Computed values

| crystal | space group | method | remark | energy per atom referenced to the Cm-ordered phase with 100% unlike pairs [meV/atom] |
|---|---|---|---|---|
| Ag2CuAl | P2/m | LDA | doubtful: it includes the strain energy of another functional's geometry | 14.88 |